SevenNet-0 (machine-learned potential) gives a neutral H interstitial in Mg6CdZnO8 [Cmmm] (32-atom cell, from the pure elements) a defect formation energy of 2.08 eV. HSE06 gives a neutral Cd interstitial in CdSnS2 [P4/mmm] (32-atom cell, from the pure elements) (remark: doubtful: it includes the strain energy of another functional's geometry) a defect formation energy of 2.36 eV. HSE06 predicts that neutral antisite titanium on the niobium sublattice (TiNb) in TiNbMoGa [P4mm, no. 99] (32-atom supercell, elemental reference states) (remark: doubtful: it includes the strain energy of another functional's geometry) has a defect formation energy of -0.21 eV. PET-MAD-S 1.6 (machine-learned potential) predicts that neutral antisite tin on the germanium sublattice (SnGe) (site 2 of 5) in SnSi4Ge5 [Imm2, no. 44] (30-atom supercell, elemental reference states) has a defect formation energy of 0.38 eV.